Within hybrid DFT (HSE06), PbS2 (lead(IV) sulfide) [Pnnm, #58] (in the unit cell of PbSe2) is found to have a mean nearest-neighbour (NN) spacing of 2.437 angstrom and an average distance from the S site to the atoms in its nearest-neighbour shell of 2.090 angstrom.

Within DFT-PBEsol, BaYSb [P4/nmm, #129] (in the unit cell of BaCaSb) is found to have a mean nearest-neighbour (NN) spacing of 3.331 angstrom and a mean distance between the yttrium site and the 8 closest atoms of 3.326 angstrom.

TiTa7 [P4/mmm, #123] (in the unit cell of TiMo7) was studied in DFT (r2SCAN), where its mean nearest-neighbour (NN) spacing equals 2.724 angstrom and its mean distance between the tantalum site and the 8 closest atoms equals 2.727 angstrom.

Within DFT (r2SCAN), zinc-blende magnesium telluride (+2% strain along [110], no Poisson relaxation) is found to have a mean nearest-neighbour (NN) spacing of 2.811 angstrom, a distance from tellurium to the closest atom in its first coordination shell of 2.811 angstrom and a distance from Te to its farthest first-shell neighbor of 2.822 angstrom.

AlPGeS [P3m1, #156] (in the unit cell of AlPSiS) was studied in HSE06+D3, where its mean nearest-neighbour (NN) spacing equals 2.298 angstrom and its mean distance between the germanium site and the 4 closest atoms equals 2.351 angstrom.

Within DFT (r2SCAN), Ti2Ge3C5 [R3m] (on the lattice of Ti2Si3C5) is found to have a mean nearest-neighbour (NN) spacing of 1.940 angstrom and a mean distance between the germanium site and the 4 closest atoms of 1.936 angstrom.

TiPt2S2Se4 [P3m1, #156] (in the unit cell of HfPt2S2Se4) was studied in r2SCAN+D3(BJ), where its mean nearest-neighbour (NN) spacing equals 2.488 angstrom and its mean distance between the titanium site and the 6 closest atoms equals 2.533 angstrom.

Within DFT (r2SCAN), HfPt2Ga [P63/mmc] (+1.5% biaxial strain in the (11-20) plane, other dimensions held) is found to have a mean nearest-neighbour (NN) spacing of 2.659 angstrom, a distance from hafnium to the closest atom in its first coordination shell of 2.852 angstrom and a distance from Hf to its farthest first-shell neighbor of 3.330 angstrom.

BaZnCu [P-6m2, #187] (in the unit cell of BaAuCu) was studied in DFT (r2SCAN), where its mean nearest-neighbour (NN) spacing equals 2.901 angstrom and its mean distance between the zinc site and the 3 closest atoms equals 2.636 angstrom.

V2W [I4/mmm, #139] (in the unit cell of Nb2W) was studied in DFT (r2SCAN), where its mean nearest-neighbour (NN) spacing equals 2.779 angstrom and its mean distance between the vanadium site and the 14 closest atoms equals 3.011 angstrom.

Sr2ScSbO6 [I4/m, #87] (ε_biax = +1.6% in the (110) plane, all other strains zero) was studied in DFT (r2SCAN), where its mean nearest-neighbour (NN) spacing equals 2.135 angstrom, its distance from scandium to the closest atom in its first coordination shell equals 2.083 angstrom and its distance from Sc to its farthest first-shell neighbor equals 2.123 angstrom.

Within hybrid DFT (HSE06), Cd6SeSTe4 [C2, #5] (in the unit cell of Hg6SeSTe4) is found to have a mean nearest-neighbour (NN) spacing of 2.799 angstrom and an average distance from the Cd site to the atoms in its nearest-neighbour shell of 2.860 angstrom.

Within DFT (r2SCAN), ordered Sn0.5Ge0.5 [P3m1, #156] (ε_biax = +1.5% in the (11-20) plane, all other strains zero) is found to have a mean nearest-neighbour (NN) spacing of 2.631 angstrom, a distance from germanium to the closest atom in its first coordination shell of 2.506 angstrom and a distance from Ge to its farthest first-shell neighbor of 2.699 angstrom.

In3Ga2AlAs6 [Pmm2, #25] (in the unit cell of In3Ga2AlSb6) was studied in DFT (r2SCAN), where its mean nearest-neighbour (NN) spacing equals 2.727 angstrom and its mean distance between the arsenic site and the 4 closest atoms equals 2.751 angstrom.

Within rev-vdW-DF2, rock-salt ZnO [Fm-3m] (remark: doubtful) is found to have a mean nearest-neighbour (NN) spacing of 2.154 angstrom and a mean distance between the zinc site and the 2 closest atoms of 2.154 angstrom.

Within DFT (r2SCAN), Y3Ru2Au [P4/mmm, #123] (+3% strain along [100], no Poisson relaxation) is found to have a mean nearest-neighbour (NN) spacing of 2.982 angstrom, a distance from yttrium to the closest atom in its first coordination shell of 2.937 angstrom and a distance from Y to its farthest first-shell neighbor of 3.542 angstrom.

Within hybrid DFT (HSE06), BeZnGe2As4 [I-4, #82] (+1% strain along [110], no Poisson relaxation) is found to have a mean nearest-neighbour (NN) spacing of 2.344 angstrom, a distance from arsenic to the closest atom in its first coordination shell of 2.280 angstrom and a distance from As to its farthest first-shell neighbor of 2.461 angstrom.

SrPdAg4 [P-6m2, #187] (in the unit cell of SrPdCu4) was studied in DFT (r2SCAN), where its mean nearest-neighbour (NN) spacing equals 2.625 angstrom and its average distance from the Ag site to the atoms in its nearest-neighbour shell equals 2.575 angstrom.

Within DFT (r2SCAN), BaAlAgGe2 [I-4m2, #119] (in the unit cell of BaMgAgGe2) is found to have a mean nearest-neighbour (NN) spacing of 2.873 angstrom and a mean distance between the aluminum site and the 4 closest atoms of 2.716 angstrom.

InAl2BN4 [P-42m, #111] (ε_biax = +3% in the (001) plane, all other strains zero) was studied in DFT (r2SCAN), where its mean nearest-neighbour (NN) spacing equals 1.816 angstrom, its distance from boron to the closest atom in its first coordination shell equals 1.700 angstrom and its distance from B to its farthest first-shell neighbor equals 1.700 angstrom.

Within DFT (r2SCAN), wurtzite GaP [P63mc] (+3.6% biaxial strain in the (10-10) plane, other dimensions held) is found to have a mean nearest-neighbour (NN) spacing of 2.390 angstrom, a distance from phosphorus to the closest atom in its first coordination shell of 2.390 angstrom and a distance from P to its farthest first-shell neighbor of 2.445 angstrom.

Within DFT (r2SCAN), Si2CSn [Fmm2] (+3.6% biaxial strain in the (001) plane, other dimensions held) is found to have a mean nearest-neighbour (NN) spacing of 2.034 angstrom, a distance from silicon to the closest atom in its first coordination shell of 1.950 angstrom and a distance from Si to its farthest first-shell neighbor of 1.950 angstrom.

ordered HgAl1.5Ga0.5Se2 [Cm, #8] was studied in DFT-PBEsol (remark: doubtful: the cells may differ in a second way, such as a distortion that only some of them made, so their differences needn't come from the stated change), where its mean nearest-neighbour (NN) spacing equals 2.611 angstrom.

Within hybrid DFT (HSE06), K3In2I5 [C2/m, #12] (in the unit cell of Tl3In2I5) is found to have a mean nearest-neighbour (NN) spacing of 3.530 angstrom and a mean distance between the potassium site and the 6 closest atoms of 3.545 angstrom.